## the reaction Ni(Cp)* → Ni(cyclo[CCHCHCHCH])* + H* on Si-terminated NiSi2(111) precovered with 15.6 Ni per nm², 1.15 nm² cell
harmonic transition-state theory on r2SCAN+rVV10//rev-vdW-DF2 results
remark: the same calculation in rev-vdW-DF2 missed its lab check on clean surfaces' barriers
decadic logarithm of the forward rate coefficient in s⁻¹ at 200 °C: 4.6
decadic logarithm of the forward rate coefficient in s⁻¹ at 300 °C: 5.9
decadic logarithm of the forward rate coefficient in s⁻¹ at 400 °C: 6.9
log10 of the reverse rate constant in s⁻¹ at 300 °C, per site at unit coverages: 12.0

## Ru(dmpd)2* → Ru(CH3C(CH)CHC(CH2)CH3)(dmpd)* + H* on Ru(0001) at 7.5 NH per nm² precoverage, 1.59 nm² cell, dmpd: 2,4-dimethylpentadienyl
harmonic transition-state theory on r2SCAN+rVV10//rev-vdW-DF2 results
remark: the same calculation in rev-vdW-DF2 missed its lab check on clean surfaces' barriers; the layer has a lower arrangement that the search missed; may be too fast, as any rise to the separated fragments isn't counted
decadic logarithm of the forward rate coefficient in s⁻¹ at 200 °C: 11.6
decadic logarithm of the forward rate coefficient in s⁻¹ at 300 °C: 11.7
decadic logarithm of the forward rate coefficient in s⁻¹ at 400 °C: 11.9
decadic logarithm of the reactive sticking coefficient at 300 °C in the absence of blocking by the layer: -1.1

## SiBr2Cl2* → SiBrCl2* + Br* on Si-terminated HfSi(210) (b < c < a)
harmonic transition-state theory on rev-vdW-DF2 results
remark: this method missed its lab check on barriers
decadic logarithm of the forward rate coefficient in s⁻¹ at 200 °C: 11.1
decadic logarithm of the forward rate coefficient in s⁻¹ at 300 °C: 11.4
decadic logarithm of the forward rate coefficient in s⁻¹ at 400 °C: 11.6
log10 of the reverse rate constant in s⁻¹ at 300 °C, per site at unit coverages: -9.3
log₁₀ of the surface reaction probability per collision from the gas phase at 300 °C: 0.0

## surface reaction MoOCl3_ads → MoOCl2_ads + Cl_ads on Mo(110) with 7.1 × 10¹⁴ cm⁻² of preadsorbed CH3, 1.12 nm² cell
harmonic transition-state theory on optB88-vdW//rev-vdW-DF2 results
remark: the same calculation in rev-vdW-DF2 missed its lab check on clean surfaces' barriers; the layer rearranges into a higher form than its reference, and a lower one may exist; the barrier may be too high, as the path starts above the reactants' lowest state; the saddle has no imaginary mode on a rigid slab; an earlier saddle may be higher; may be too fast, as any rise to the separated fragments isn't counted
decadic logarithm of the forward rate coefficient in s⁻¹ at 200 °C: 1.1
decadic logarithm of the forward rate coefficient in s⁻¹ at 300 °C: 3.1
decadic logarithm of the forward rate coefficient in s⁻¹ at 400 °C: 4.6

## reaction Ti(CH3CH(CH3)O)* → Ti(CH3C(CH3)O)* + H* on Si/Ti-terminated Ti5Si3(0001)
harmonic transition-state theory on rev-vdW-DF2 results
remark: this method missed its lab check on barriers; the program warned about an electronic state
decadic logarithm of the forward rate coefficient in s⁻¹ at 200 °C: 10.6
decadic logarithm of the forward rate coefficient in s⁻¹ at 300 °C: 11.0
decadic logarithm of the forward rate coefficient in s⁻¹ at 400 °C: 11.3
log10 of the reverse rate constant in s⁻¹ at 300 °C, per site at unit coverages: 1.2

## CFO(ads) → CF(ads) + O(ads) on the Ir(100) surface
harmonic transition-state theory on rev-vdW-DF2 results
remark: this method missed its lab check on barriers
decadic logarithm of the forward rate coefficient in s⁻¹ at 200 °C: 4.8
decadic logarithm of the forward rate coefficient in s⁻¹ at 300 °C: 6.2
decadic logarithm of the forward rate coefficient in s⁻¹ at 400 °C: 7.1
log10 of the reverse rate constant in s⁻¹ at 300 °C, per site at unit coverages: 5.6

## reaction Ti(CH3CH(CH3)O)4* → Ti(CH3CH(CH3)O)3* + CH3CH(CH3)O* on Si-terminated C54-TiSi2(111) precovered with 2.8 CH3CH(CH3)O per nm², 1.82 nm² cell
harmonic transition-state theory on r2SCAN+rVV10//rev-vdW-DF2 results
remark: the same calculation in rev-vdW-DF2 missed its lab check on clean surfaces' barriers; the surface itself rearranges; the search may have missed a lower arrangement of the layer; may be too fast, as any rise to the separated fragments isn't counted
decadic logarithm of the forward rate coefficient in s⁻¹ at 200 °C: -4.1
decadic logarithm of the forward rate coefficient in s⁻¹ at 300 °C: -1.8
decadic logarithm of the forward rate coefficient in s⁻¹ at 400 °C: -0.1
decadic logarithm of the reactive sticking coefficient at 300 °C in the absence of blocking by the layer: -12.5

## CH3CH(CH2)CH3 ligand loss from Al(CH3CH(CH2)CH3)Cl* to give AlCl* and CH3CH(CH2)CH3* on the Al-terminated (100) surface of NiAl
harmonic transition-state theory on RPBE//rev-vdW-DF2 results
remark: the saddle has no imaginary mode on a rigid slab; the barrier may be too low, as DFT didn't follow the whole path
decadic logarithm of the forward rate coefficient in s⁻¹ at 200 °C: 8.1
decadic logarithm of the forward rate coefficient in s⁻¹ at 300 °C: 8.9
decadic logarithm of the forward rate coefficient in s⁻¹ at 400 °C: 9.4
log10 of the reverse rate constant in s⁻¹ at 300 °C, per site at unit coverages: 3.4

## the reaction MoP(PF3)4* → Mo(PF3)4* + P* on Mo/N-terminated β-Mo2N(001)
harmonic transition-state theory on RPBE//rev-vdW-DF2 results
remark: a pose with a barely broken bond is lower; only an estimate, as no saddle converged
decadic logarithm of the forward rate coefficient in s⁻¹ at 200 °C: 10.2
decadic logarithm of the forward rate coefficient in s⁻¹ at 300 °C: 10.6
decadic logarithm of the forward rate coefficient in s⁻¹ at 400 °C: 10.9

## the reaction SiCl4* → SiCl3* + Cl* on Si-terminated Mo3Si(110) precovered with 14.8 F per nm², 1.35 nm² cell
harmonic transition-state theory on r2SCAN+rVV10//rev-vdW-DF2 results
remark: the same calculation in rev-vdW-DF2 missed its lab check on clean surfaces' barriers; the surface itself rearranges; the layer has a lower arrangement that the search missed; the barrier may be too high, as the path starts above the reactants' lowest state; the layer rearranges into a higher form than its reference, and a lower one may exist; may include a further rebuilding of the surface; no saddle was found on the path
decadic logarithm of the forward rate coefficient in s⁻¹ at 200 °C: -10.0
decadic logarithm of the forward rate coefficient in s⁻¹ at 300 °C: -6.0
decadic logarithm of the forward rate coefficient in s⁻¹ at 400 °C: -3.2

## reaction Al(acac)(CH3)* → Al(acac)* + CH3* on Al/Ru-terminated RuAl(110), acac: acetylacetonate
harmonic transition-state theory on RPBE//rev-vdW-DF2 results
decadic logarithm of the forward rate coefficient in s⁻¹ at 200 °C: 13.0
decadic logarithm of the forward rate coefficient in s⁻¹ at 300 °C: 13.1
decadic logarithm of the forward rate coefficient in s⁻¹ at 400 °C: 13.1
log10 of the reverse rate constant in s⁻¹ at 300 °C, per site at unit coverages: 6.9

## elementary step CH3CHNCH3* + * → CH3CNCH3* + H* on Ni2Al3(10-11) with Al termination
harmonic transition-state theory on optB88-vdW//rev-vdW-DF2 results
remark: the same calculation in rev-vdW-DF2 missed its lab check on barriers
decadic logarithm of the forward rate coefficient in s⁻¹ at 200 °C: 8.7
decadic logarithm of the forward rate coefficient in s⁻¹ at 300 °C: 9.5
decadic logarithm of the forward rate coefficient in s⁻¹ at 400 °C: 10.1
log10 of the reverse rate constant in s⁻¹ at 300 °C, per site at unit coverages: 8.2
log₁₀ of the surface reaction probability per collision from the gas phase at 300 °C: 0.0

## reaction Ta((CH3)3CN)(HN(CH3)2)N* → Ta((CH3)3CN)N* + HN(CH3)2* on N-terminated ε-TaN(10-11)
harmonic transition-state theory on RPBE//rev-vdW-DF2 results
remark: the barrier may be far too high, as the path may not begin at the reactant's lowest pose; the saddle is mainly another motion than the bond's breaking
decadic logarithm of the forward rate coefficient in s⁻¹ at 200 °C: 0.9
decadic logarithm of the forward rate coefficient in s⁻¹ at 300 °C: 3.1
decadic logarithm of the forward rate coefficient in s⁻¹ at 400 °C: 4.7
log10 of the reverse rate constant in s⁻¹ at 300 °C, per site at unit coverages: 2.8

## reaction Cu(Cp)* → Cu(cyclo[CCHCHCHCH])* + H* on Cu(111)
harmonic transition-state theory on optB88-vdW//rev-vdW-DF2 results
remark: the same calculation in rev-vdW-DF2 missed its lab check on barriers
decadic logarithm of the forward rate coefficient in s⁻¹ at 200 °C: -3.2
decadic logarithm of the forward rate coefficient in s⁻¹ at 300 °C: -0.4
decadic logarithm of the forward rate coefficient in s⁻¹ at 400 °C: 1.6

## reaction HfF* → Hf* + F* on the Hf/N-terminated HfN(100) surface
harmonic transition-state theory on RPBE//rev-vdW-DF2 results
decadic logarithm of the forward rate coefficient in s⁻¹ at 200 °C: -4.0
decadic logarithm of the forward rate coefficient in s⁻¹ at 300 °C: -1.2
decadic logarithm of the forward rate coefficient in s⁻¹ at 400 °C: 0.7
log10 of the reverse rate constant in s⁻¹ at 300 °C, per site at unit coverages: 5.5

## reaction Rh(cod)(Cp)* → Rh(cod)* + (Cp)* on Rh(211) precovered with 7.9 NH per nm², 1.78 nm² cell, cod: 1,5-cyclooctadiene
harmonic transition-state theory on r2SCAN+rVV10//rev-vdW-DF2 results
remark: the same calculation in rev-vdW-DF2 missed its lab check on clean surfaces' barriers; the slab's lower magnetic state isn't used; may be too fast, as any rise to the separated fragments isn't counted
decadic logarithm of the forward rate coefficient in s⁻¹ at 200 °C: -8.2
decadic logarithm of the forward rate coefficient in s⁻¹ at 300 °C: -4.7
decadic logarithm of the forward rate coefficient in s⁻¹ at 400 °C: -2.2
decadic logarithm of the reactive sticking coefficient at 300 °C in the absence of blocking by the layer: -11.8

## reaction AlH2(iPr-amd)* → AlH2* + iPr-amd* on Co(0001), iPr-amd: N,N'-diisopropylacetamidinate
harmonic transition-state theory on r2SCAN+rVV10//rev-vdW-DF2 results
remark: the same calculation in rev-vdW-DF2 missed its lab check on barriers; its magnetic state may differ from rev-vdW-DF2's; only an estimate, as no saddle converged; a reactant or product has no intact minimum; further bonds break past the saddle
decadic logarithm of the forward rate coefficient in s⁻¹ at 200 °C: -2.1
decadic logarithm of the forward rate coefficient in s⁻¹ at 300 °C: 0.3
decadic logarithm of the forward rate coefficient in s⁻¹ at 400 °C: 2.0
log₁₀ of the surface reaction probability per collision from the gas phase at 300 °C: 0.0

## CHCCHCC* dissociation to CHCC* and CHC* on Al–Ir-terminated IrAl(110) with an adlayer of 15.6 Al atoms nm⁻², 1.02 nm² cell
harmonic transition-state theory on rev-vdW-DF2 results
remark: this method missed its lab check on clean surfaces' barriers; the surface itself rearranges; the barrier may be too high, as the path starts above the reactants' lowest state
decadic logarithm of the forward rate coefficient in s⁻¹ at 200 °C: -3.8
decadic logarithm of the forward rate coefficient in s⁻¹ at 300 °C: -0.7
decadic logarithm of the forward rate coefficient in s⁻¹ at 400 °C: 1.4

## SiF4* → SiF3* + F* on a RuSi(110) slab (CsCl type, Ru/Si-terminated) with a preadsorbed Cl coverage of 3.1 nm⁻², 0.97 nm² cell
harmonic transition-state theory on optB88-vdW//rev-vdW-DF2 results
remark: the same calculation in rev-vdW-DF2 missed its lab check on clean surfaces' barriers; DFT didn't follow the whole path
decadic logarithm of the forward rate coefficient in s⁻¹ at 200 °C: 2.9
decadic logarithm of the forward rate coefficient in s⁻¹ at 300 °C: 4.4
decadic logarithm of the forward rate coefficient in s⁻¹ at 400 °C: 5.6
log10 of the reverse rate constant in s⁻¹ at 300 °C, per site at unit coverages: 0.9
decadic logarithm of the reactive sticking coefficient at 300 °C in the absence of blocking by the layer: -7.6

## loss of SiH3 from adsorbed Si3H8, giving SiH3SiH2* and SiH3*, on Si-terminated TaSi2(10-12) already carrying 7.9 CH3 per nm², 1.53 nm² cell
harmonic transition-state theory on rev-vdW-DF2 results
remark: this method missed its lab check on clean surfaces' barriers; the surface itself rearranges; the layer rearranges into a lower form than its reference; an adsorbed state may be short-lived; it may split as it lands; the layer has a lower arrangement that the search missed; counts from the reactant's rearranged layer; the top may be too high, as its layer is in a higher form than the reactant's; further bonds break past the saddle
decadic logarithm of the forward rate coefficient in s⁻¹ at 200 °C: -0.5
decadic logarithm of the forward rate coefficient in s⁻¹ at 300 °C: 1.3
decadic logarithm of the forward rate coefficient in s⁻¹ at 400 °C: 2.6

## forward step from cyclo[CH2CH2CHCHCH2CHCHCH]* to cyclo[CH2CHCHCH2CHCHCHCH]* + H* on the Al/Cu-terminated (101) surface of θ-CuAl2
harmonic transition-state theory on RPBE//rev-vdW-DF2 results
decadic logarithm of the forward rate coefficient in s⁻¹ at 200 °C: 2.6
decadic logarithm of the forward rate coefficient in s⁻¹ at 300 °C: 4.5
decadic logarithm of the forward rate coefficient in s⁻¹ at 400 °C: 5.8

## the reaction CHOH* → COH* + H* on Al/Cu-terminated η2-CuAl(001) (axes b < c < a)
harmonic transition-state theory on r2SCAN+rVV10//rev-vdW-DF2 results
remark: the same calculation in rev-vdW-DF2 missed its lab check on barriers
decadic logarithm of the forward rate coefficient in s⁻¹ at 200 °C: -3.0
decadic logarithm of the forward rate coefficient in s⁻¹ at 300 °C: -0.1
decadic logarithm of the forward rate coefficient in s⁻¹ at 400 °C: 2.0
log10 of the reverse rate constant in s⁻¹ at 300 °C, per site at unit coverages: 7.2

## the reaction CH3CH2CH2* → CH3CHCH2* + H* on Sc/Si-terminated ScSi(010) (axes c < a < b)
harmonic transition-state theory on RPBE//rev-vdW-DF2 results
decadic logarithm of the forward rate coefficient in s⁻¹ at 200 °C: 6.3
decadic logarithm of the forward rate coefficient in s⁻¹ at 300 °C: 7.6
decadic logarithm of the forward rate coefficient in s⁻¹ at 400 °C: 8.5
log10 of the reverse rate constant in s⁻¹ at 300 °C, per site at unit coverages: 11.3

## reaction CoCp2* → Co(Cp)* + (Cp)* on Co/Si-terminated CoSi(100) precovered with 6.4 Cl per nm², 1.56 nm² cell
harmonic transition-state theory on RPBE//rev-vdW-DF2 results
remark: includes a transfer of charge that depends on the cell, and is probably overstated; DFT didn't follow the whole path; may be too fast, as any rise to the separated fragments isn't counted
decadic logarithm of the forward rate coefficient in s⁻¹ at 200 °C: -19.3
decadic logarithm of the forward rate coefficient in s⁻¹ at 300 °C: -13.7
decadic logarithm of the forward rate coefficient in s⁻¹ at 400 °C: -9.8